DFT results

compound; space group; case; method; remark; result
free-standing (001) slab of tetragonal (P42/nmc) HfO2 with 6 cation layers; -; indexed on a 3.6 × 3.6 × 5.2 Å cell, with 1 × (O added as a peroxide) on each face per 25 Å² cell; r2SCAN+rVV10; "not checked against measurements; it may have no barrier to the lower form; only metastable"; "cation interlayer relaxation Δd_1,2 vs. bulk (counted from the higher-E_vac surface) 0.0 %; cation interlayer relaxation Δd_2,3 vs. bulk (counted from the higher-E_vac surface) 0.5 %; cation interlayer relaxation Δd_3,4 vs. bulk (counted from the higher-E_vac surface) 0.4 %; cation interlayer relaxation Δd_4,5 vs. bulk (counted from the higher-E_vac surface) 0.6 %; cation interlayer relaxation Δd_5,6 vs. bulk (counted from the higher-E_vac surface) 0.8 %"
two-atom system of uncharged Al and Xe in free space; -; lowest electronic state found; scalar-relativistic r2SCAN; -; "HOMO eigenvalue at an interatomic distance of 0.25 Å -2.16 eV; HOMO eigenvalue at an interatomic distance of 0.3 Å -2.18 eV; HOMO eigenvalue at an interatomic distance of 0.35 Å -2.18 eV; HOMO eigenvalue at an interatomic distance of 0.4 Å -1.82 eV; HOMO eigenvalue at an interatomic distance of 0.45 Å -3.03 eV; HOMO eigenvalue at an interatomic distance of 0.5 Å -2.54 eV"
Nb/N co-substituted polar orthorhombic HfO2, Nb at 12.5% of the cation sublattice and N at 6.25% of the anion sublattice; -; stress-free, one quasi-random Hf28Nb4O60N4 cell, uniform polarization reversal with the polar and spacer layers swapping roles; HSE06 on r2SCAN+rVV10 geometries; -; calculated Eg (at the transition state) 4.0 eV
Si36N22C28H54 model of a-SiCN:H at 39 at% H; -; reaction Si-N + CH3OH → Si-OCH3 + H-N of one molecule with one Si-N bond, at one 1.77 Å bond picked for a low transition state, with the attacked Si bonded to 2 N and 2 C, and the leaving N to 1 H and 2 Si at angles of 116° and 118° to the bond; r2SCAN on r2SCAN+rVV10 geometries; "the same calculation in r2SCAN+rVV10 missed its lab check on reaction energies; the glass is a bond-switching model; the attacked bond doesn't fully break"; overall reaction energy from the free gas molecule and guest-free glass to the product (negative if downhill) -0.45 eV
one added water molecule (whole or as two hydroxyls) in amorphous In-Ga-Zn oxide (In:Ga:Zn = 4:2:3); -; at a site beside a void where it rests at charge 0 as two hydroxyls, with O bonded to In at 2.21 Å, In at 2.24 Å, Zn at 2.44 Å, and O bonded to In at 2.17 Å, In at 2.21 Å; hybrid DFT (HSE06); "a learned potential made the glass; not checked against measurements, and a related check on crystals missed; one site in one model"; energy of the dissociated state (two OH groups) relative to the molecular state -0.37 eV
gaseous ZnMe(NEtMe); -; name: (ethylmethylamido)(methyl)zinc; r2SCAN-D4//ωB97X-D3(BJ); "not checked against measurements; the ion is at best metastable"; "adiabatic electron affinity (AEA) -0.26 eV; vertical detachment energy (VDE) of the anion 0.76 eV"
trifluoroacetylacetone (enol) adsorbed on bare W(110); -; coverage 0.88 per nm², intact; r2SCAN+rVV10; -; "E_def(surface) 0.39 eV; E(adsorbate in adsorbed geometry) − E(relaxed free adsorbate) 3.19 eV; interaction energy of adsorbate and substrate frozen in their adsorbed geometries -6.92 eV; nonlocal dispersion component of E_ads -0.81 eV"
an O vacancy with added 2 H near the interface of monoclinic HfO2(001) on amorphous SiO2; -; 1.5 Å into the monoclinic HfO2 from interface 1; TASK; "one site in one model; the same calculation in HSE06 missed its lab check"; "trap level Et(+2/0) above EV of monoclinic HfO2 3.25 eV; trap level Et(0/-1) above EV of monoclinic HfO2 4.80 eV; trap level Et(-1/-2) above EV of monoclinic HfO2 5.20 eV"
amorphous Si3N4 with surface densities of 4.3 NH2 and 4.3 NH per nm²; -; "bis(ethylcyclopentadienyl)ruthenium adsorbed on a full inhibitor layer of methanesulfonic acid (bound by MeSO3H + NH2* → CH3SO3* + NH3; 3.4 per nm²), less one molecule per cell,, 1.16 nm² cell, gas at 10 Pa"; transition-state theory on r2SCAN+rVV10; "not checked against measurements; one patch of a glass that a learned potential made; the slab has a lower form; with estimated vibrations"; log10(θ) at adsorption-desorption equilibrium for the intact molecule, 250 °C, reactions ignored -6.7
As dangling bond with mixed Al/Ga/In back bonds (one of each) near the As-terminated In0.5Ga0.5As(001)/Al2O3 interface; -; 0.8 Å into the In0.5Ga0.5As from interface 2, the lower As-terminated (001) face of In0.5Ga0.5As against Al2O3; hybrid DFT (HSE06); "one site in one model; a metastable level; the carrier is trapped on other atoms nearby; this method failed its lab check on Si and SiC"; (0/-1) charge transition level above the VBM of In0.5Ga0.5As 0.28 eV
amorphous organosilicate dielectric (SiCOH) containing one -CH3 group per silicon atom (simulated as Si22C22O33H66); -; reaction Si-O + H2 → Si-H + H-O of one molecule with one Si-O bond, lowest found in a search over such bonds; rev-vdW-DF2 on r2SCAN+rVV10 geometries; "barely checked against measurements; the glass is a bond-switching model; probably about 0.2 eV too low, to judge by coupled cluster on molecules"; E(TS) − E(free molecule) − E(empty glass) 2.35 eV
Cu2O(100) with 5.6 bridging OH/nm² (model of native copper oxide); -; "reaction O-H* + Ru(tmm)(CO)3 → O-Ru(CO)3(tmm·H)* (Ru(tmm)(CO)3 = tricarbonyl(trimethylenemethane)ruthenium) at a full inhibitor layer of bis(dimethylamino)dimethylsilane (bound by SiMe2(NMe2)2 + H* → SiC4H12N* + C2H7N; 1.4 per nm²), less one molecule per cell,, 1.43 nm² cell, gas at 10 Pa"; transition-state theory on HSE06-D3(BJ)//r2SCAN+rVV10; "not checked against measurements; the product can fall back, so it assumes a further step that takes 1 s; with estimated vibrations"; "log10(r_net / s⁻¹) per site at 150 °C, competing reactions neglected -10.7; log10(r_net / s⁻¹) per site at 250 °C, competing reactions neglected -11.3; log10(r_net / s⁻¹) per site at 350 °C, competing reactions neglected -11.7"
dissociation of adsorbed Si2H6 into adsorbed SiH3SiH2 and H on Cl-precovered Mo(110) (5.3 Cl atoms per nm²); -; 1.12 nm² cell; optB88-vdW//rev-vdW-DF2; "not checked against measurements; an adsorbate has partly split; it may split as it lands; the layer rearranges into a higher form than its reference, and a lower one may exist; an adsorbed state may be short-lived"; reaction energy with each species adsorbed separately 0.15 eV
RuH2 adsorbed on Ru(0001); -; -; rev-vdW-DF2; -; "minimum Ru-Ru bond length between adsorbate and surface 2.33 Å; nearest-neighbour H_ads–Ru_surf distance 1.83 Å; maximum Ru–H bond distance in the adsorbate 1.88 Å"
Si dangling bond (back-bonded to two Ge and one Si) near the HfO2/SiO2/Si0.75Ge0.25(001) interface with Si0.75Ge0.25 strained to Si; -; 0.6 Å into the Si0.75Ge0.25 from interface 4, the lower (001) face of Si0.75Ge0.25 against SiO2, total charge +1, reaction: Si-H → bare Si + H in a nearby bond; DFT (r2SCAN); "one path at one site in one model; the same calculation in HSE06 missed its lab check"; back-reaction barrier, Eb,rev 0.73 eV
amorphous InGaZnO4 (a-InGaZnO4); -; Zn atom (bonded to 4 O at 1.90 to 2.01 Å), defect-free, quenched sample 6; DFT (r2SCAN); "such values missed their lab check; a learned potential made the glass"; "⁶⁷Zn quadrupole coupling C_Q (eQV_zz/h) -20.4 MHz; electric field gradient asymmetry parameter 0.72"
a 3-layer stack of InSe in AbbA BccB AbbA stacking; -; sites lettered from the bottom, anions in capitals; rev-vdW-DF2 with spin-orbit coupling; not checked against measurements; "difference in mean electrostatic potential at the atomic sites (layer 2 minus layer 1, counted from the bottom) 7.4 mV; difference in mean electrostatic potential at the atomic sites (layer 3 minus layer 2, counted from the bottom) -7.4 mV"
two-atom system of uncharged Ti and Se in free space; -; lowest electronic state found, head-on collision, by centre-of-mass energy; scalar-relativistic LDA; not checked against measurements; "r_min at 1000 eV 0.539 Å; r_min at 3000 eV 0.3766 Å"
gas-phase DI process e⁻ + In(NCO)3 → 2e⁻ + In(NCO)2⁺ + NCO; -; -; PBE0-D3(BJ)//ωB97X-D3(BJ); not checked against measurements; thermochemical threshold Eth(0 K) 11.56 eV
amorphous Al2O3 film on amorphous SiO2; -; "Al atom (bonded to 4 O at 1.72 to 1.88 Å; 3.9 Å from the defect's centre; 4.7 Å into the amorphous Al2O3 from the interface) at interstitial H (charge +1; 5.1 Å into the amorphous Al2O3 from the interface) in a stack"; hybrid DFT (HSE06); "one small model of the interface; includes a wider rearrangement of the stack"; ground-state intrinsic atomic orbital (IAO) charge on the aluminum atom 1.38 e
BN; F-43m; Si_{N} center, charge +2, 3 unpaired electrons, no free-carrier scattering, 1e20 defects/cm³; r2SCAN + T-matrix and Boltzmann transport; "this method missed its lab check on dopants that give free carriers; the defect's scattering is probably a little low; leaves out scattering by the defect's spin or reorientation"; "mean phonon relaxation rate due to defect scattering at 3 THz 0.14 ns⁻¹; mean phonon relaxation rate due to defect scattering at 4 THz 0.48 ns⁻¹; mean phonon relaxation rate due to defect scattering at 6 THz 3.3 ns⁻¹; mean phonon relaxation rate due to defect scattering at 8 THz 29 ns⁻¹; mean phonon relaxation rate due to defect scattering at 12 THz 110 ns⁻¹; mean phonon relaxation rate due to defect scattering at 16 THz 150 ns⁻¹"
substitutional tungsten (W_Ga) with additional hydrogen near the a-HfO2/a-InGa3Zn2O8 heterointerface; -; 1.5 Å into the amorphous InGa3Zn2O8 from interface 1; hybrid DFT (HSE06); "one site in one model; this method missed its lab check"; Fermi contact coupling of 183W at the atom carrying the most spin, charge state 0 -101.8 MHz
hydroxylated α-Al2O3(0001), with 15.3 bridging OH per nm²; -; band of the O-H stretch of weakly hydrogen-bonded OH bonded to two Al (one mode per cell) at the reacting site after the step O-H* + O-HfCl3* → (O)2HfCl2* + HCl (earlier: HfCl4 binds at O-H and loses Cl as HCl), 1.4 nm² cell; rev-vdW-DF2; "not checked against measurements; the product may have lower forms"; IR intensity per cell from the dynamic dipole normal to the surface 98 km/mol
C2H6 on Al-terminated θ-CuAl2(001); -; -; optB88-vdW//rev-vdW-DF2; the same calculation in rev-vdW-DF2 missed its lab check on binding energies; "harmonic Gibbs free energy of adsorption at 10 Pa and 200 °C 0.67 eV; harmonic Gibbs free energy of adsorption at 10 Pa and 300 °C 0.85 eV; harmonic Gibbs free energy of adsorption at 10 Pa and 400 °C 1.02 eV"